| formula | space group | case | theory | work function [eV] |
|---|---|---|---|---|
| tetragonal Nd₂BiO₂ | I4/mmm | (101) face | r2SCAN+rVV10 | 3.9 |